Q: What does LDA give for monoclinic PtLi3Sn4 in P2/m, monoclinic (fixed PtCu3Sn4 cell)?
A: The DOS within ~0.2 eV of EF is 0.351 states/eV per atom.

Q: What does PET-OMat-S (machine-learned potential) give for monoclinic PbGe3Se4 in Cm, monoclinic (remark: without LO-TO splitting)?
A: The top zone-centre optical mode is 184 cm⁻¹.

Task: estimate the PBE+D3(BJ) result for MoSTe in R3m (+1.2% biaxial strain in the (0001) plane).
Answer: length of lattice vector a 3.364 Å, lattice parameter c 18.80 Å, ρ_calc 6.910 g/cm^3, average distance from each atom to its closest neighbor 2.524 Å, shortest S nearest-neighbour distance 2.426 Å and maximum distance from S to its first-shell neighbors 2.426 Å

Task: estimate the PBEsol result for orthorhombic NiWMo2 in Cmm2, orthorhombic (uniaxial strain ∥ [100]: +1.6%, transverse dimensions constant).
Answer: computed energy band gap 0.00 eV

Task: estimate the GFN1-xTB (tight binding) result for ZrTi6N7 in C2/m (-0.8% biaxial strain in the (001) plane).
Answer: energy relative to the unstrained structure 1.181 meV/atom and ⟨σ∥⟩ (tension positive) -3.475 GPa

Task: estimate the MACE-MPA-0 (machine-learned potential) result for ilmenite CdTiO3 in R-3, rhombohedral ((0001) plane strained biaxially by -1%).
Answer: energy relative to the unstrained structure 2.374 meV/atom and ⟨σ∥⟩ (tension positive) -3.131 GPa

Task: estimate the PBE result for trigonal TiSiC2 in P3m1, trigonal (fixed ZrSiC2 cell).
Answer: CBM effective mass 0.77 m0

Task: estimate the HSEsol result for a nanosheet of CuInTe2.
Answer: computed energy band gap 1.53 eV